Computed values

interstitial H in amorphous InGaZnO4 of low density (4.75 g/cm³), charge -1, as a hydroxyl whose O is bonded to Zn at 2.02 Å, Zn at 2.16 Å, In at 2.31 Å, with the next O 2.33 Å from H; r²SCAN (remark: a learned potential made the glass; this method's wavenumbers just missed their lab check); harmonic ν(O-H) 3738 cm-1; d(O–H) 0.966 Å; net Bader charge of H 0.58 e